Calculated properties

- Ba2NF in R-3m, No. 166: PBEsol lowest optical phonon frequency at Γ (imaginary shown as negative) 41.93 1/cm
- Ag6Al in C2/m, No. 12: GFN1-xTB (tight binding) (remark: doubtful: it relaxed to a cell whose proportions differ from the given one's by over 8%) lowest optical phonon frequency at Γ (imaginary shown as negative) 64.65 1/cm